Q: What does RPBE//rev-vdW-DF2 give for CCHCHCHC on Al/Ir-terminated IrAl(110) at an initial Al adatom coverage of 15.6 × 10¹⁴ cm⁻² (1.02 nm² cell) (remark: the same calculation in rev-vdW-DF2 missed its lab check on clean surfaces)?
A: The formation energy (against CH4(g) and H2(g)) is 7.38 eV and the change in adsorption energy from the clean surface (positive if weaker) is 0.32 eV.